Simulation summary

crystal; system; method; remark; result
isolated neutral C–As atom pair; lowest electronic state obtained, classical binary collision, repulsive part of the potential only, energy in the centre-of-mass frame; scalar-relativistic MP2; not checked against measurements; "momentum-transfer cross section at 100 eV 2.27 Å²; momentum-transfer cross section at 300 eV 1.24 Å²; momentum-transfer cross section at 1000 eV 0.575 Å²; momentum-transfer cross section at 3000 eV 0.242 Å²"
isolated neutral Cu–Br atom pair; lowest electronic state obtained, classical binary collision, repulsive part of the potential only, energy in the centre-of-mass frame; scalar-relativistic MP2; not checked against measurements; momentum-transfer cross section at 100 eV 3.62 Å²
an isolated pair of neutral K and Co atoms; lowest electronic state found, classical scattering by the repulsive part of the potential, by centre-of-mass energy; scalar-relativistic PBE0; not checked against measurements; "momentum-transfer cross section at 100 eV 2.99 Å²; momentum-transfer cross section at 300 eV 1.80 Å²; momentum-transfer cross section at 1000 eV 0.973 Å²; momentum-transfer cross section at 3000 eV 0.469 Å²"
isolated neutral Pd–Tl atom pair; lowest electronic state obtained, classical binary collision, repulsive part of the potential only, energy in the centre-of-mass frame; scalar-relativistic ωB97M-V; not checked against measurements; "momentum-transfer cross section at 100 eV 5.74 Å²; momentum-transfer cross section at 300 eV 3.74 Å²; momentum-transfer cross section at 1000 eV 2.15 Å²; momentum-transfer cross section at 3000 eV 1.21 Å²"
isolated neutral Rh–W atom pair; lowest electronic state obtained, classical binary collision, repulsive part of the potential only, energy in the centre-of-mass frame; scalar-relativistic CCSD(T); "not checked against measurements; less sure, as one determinant describes the pair poorly"; "momentum-transfer cross section at 300 eV 3.24 Å²; momentum-transfer cross section at 1000 eV 1.95 Å²; momentum-transfer cross section at 3000 eV 1.10 Å²"
isolated neutral Ne–Ni atom pair; lowest electronic state obtained, classical binary collision, repulsive part of the potential only, energy in the centre-of-mass frame; scalar-relativistic r2SCAN; not checked against measurements; "momentum-transfer cross section at 100 eV 2.49 Å²; momentum-transfer cross section at 300 eV 1.42 Å²; momentum-transfer cross section at 1000 eV 0.678 Å²; momentum-transfer cross section at 3000 eV 0.315 Å²"
isolated neutral Al–K atom pair; lowest electronic state obtained, classical binary collision, repulsive part of the potential only, energy in the centre-of-mass frame; scalar-relativistic r2SCAN; not checked against measurements; "momentum-transfer cross section at 100 eV 3.36 Å²; momentum-transfer cross section at 300 eV 1.72 Å²; momentum-transfer cross section at 1000 eV 0.749 Å²; momentum-transfer cross section at 3000 eV 0.315 Å²"
isolated neutral Ni–Au atom pair; lowest electronic state obtained, classical binary collision, repulsive part of the potential only, energy in the centre-of-mass frame; scalar-relativistic r2SCAN; not checked against measurements; "momentum-transfer cross section at 100 eV 4.42 Å²; momentum-transfer cross section at 300 eV 2.85 Å²; momentum-transfer cross section at 1000 eV 1.63 Å²; momentum-transfer cross section at 3000 eV 0.917 Å²"